When bulk Sc2Se3 (Fddd) is measured, the band gap is 2.13 eV. We ran r2SCAN+D3(BJ) on a nanosheet of scandium(III) selenide in P-3m1 (3L) and found that its calculated band gap is 1.60 eV.
We ran HSE06 on NaGaAs in C2/m and found that its calculated band gap is 0.64 eV.
We ran r2SCAN on BiLuO<sub>4</sub> in P2<sub>1</sub>/c and found that its calculated band gap is 1.07 eV.
We ran r2SCAN on the (010) surface of Mn2Ag2AlS6 in C2/m (10.1 Å film) and found that its calculated band gap is 0.19 eV.